Computed values

Ag2NiSn (space group Fm-3m); PET-OMat-S (machine-learned potential); volume: 17.3 Å³ per atom
monoclinic In4AlGaSe3S3 (space group Cm, monoclinic), biaxial ε∥ = -2%, (001) plane; PBE+D3(BJ); theoretical smallest direct gap: 1.616 eV
wurtzite aluminum nitride (space group P63mc, hexagonal), ε_[0001] = +1%, uniaxial; PBEsol; electron effective mass: 0.30 electron masses
trigonal PdNiAu2Sn4 (space group P-3m1, trigonal), biaxially strained by +2.4% in the (0001) plane, cell otherwise fixed; PBE; density of states within about 0.2 eV of the Fermi level: 0.462 states/eV per atom